DFT results

revPBE predicts that green phase Gd-211 (remark: in its own antiferromagnetic order) has a magnetic moment per atom of 0.00 μB per atom.
HSE06 predicts that PdCrO2 (space group R-3m) (remark: in its own antiferromagnetic order) has a magnetic moment per atom of 0.00 μB per atom.